First-principles data

[TASK] wurtzite InSb in P63mc, hexagonal, -1.5% biaxial strain in the (0001) plane: calculated band gap = 0.37 eV [lab value: unstrained InSb (zincblende, F-43m): band gap 0.17 eV (300 K)]
[DFT (r2SCAN)] ordered Mg0.2Zn0.8Se0.4Te0.6 in R3m, rhombohedral: density = 5.063 g/cm³, mean distance to the nearest neighbour = 2.558 Å, lattice constant a = 4.238 Å, lattice constant c = 52.30 Å, mean distance from the Zn site to its 4 nearest neighbours = 2.575 Å